Cu₅Ga (Cmmm, orthorhombic) by r²SCAN+D3(BJ)-ATM → density of states N(E) averaged over approximately E_F ± 0.2 eV 0.307 states/eV per atom
LaPtO₄ (P1̄, triclinic), fixed LaNiO₄ cell by optB88-vdW → density of states N(E) averaged over approximately E_F ± 0.2 eV 0.601 states/eV per atom
HfZrZnIn (I4/mmm), at 15 GPa by HSE → density of states N(E) averaged over approximately E_F ± 0.2 eV 0.557 states/eV per atom
cubic perovskite BaNbO3 (Pm-3m), at 10 GPa by r²SCAN → density of states N(E) averaged over approximately E_F ± 0.2 eV 0.232 states/eV per atom, modulus of rigidity (Hill average) 110.2 GPa, E_VRH 285.0 GPa, elastic stiffness coefficient c11 423.1 GPa, elastic stiffness coefficient c12 131.8 GPa, elastic stiffness coefficient c44 91.40 GPa
TiSeTe (P3m1, trigonal), fixed MnSeTe cell by PBEsol+SOC → density of states N(E) averaged over approximately E_F ± 0.2 eV 0.501 states/eV per atom
cubic BaFeO₃ (Pm3̄m, cubic), (111) biaxial strain, ε_∥ = +2.4%, ε_⊥ = 0 by GGA-PBEsol → density of states N(E) averaged over approximately E_F ± 0.2 eV 0.232 states/eV per atom, spin polarisation near the Fermi level -15.96 %, largest local spin magnetic moment μ_spin 2.833 Bohr magnetons, E(ε) − E(0) 16.54 meV/atom, mean biaxial stress (tension positive) 8.690 GPa
BaGa3Al (I4mm) by r²SCAN → density of states N(E) averaged over approximately E_F ± 0.2 eV 0.279 states/eV per atom, polarization-averaged intraband plasma energy 4.558 eV, ab-plane unscreened plasma frequency 5.043 eV, free-carrier plasma energy in the c direction 3.385 eV, direction-averaged ρλ 20.23 10⁻¹⁶ Ω m², in-plane ρ_0 × λ (⊥ c) 17.03 10⁻¹⁶ Ω m²
TaNiSi (F4̄3m, cubic), at 5 gigapascals by r²SCAN → density of states N(E) averaged over approximately E_F ± 0.2 eV 0.687 states/eV per atom, ⟨v_F⟩ 4.035 10⁵ m/s, polarization-averaged intraband plasma energy 4.834 eV, direction-averaged ρλ 9.243 10⁻¹⁶ Ω m²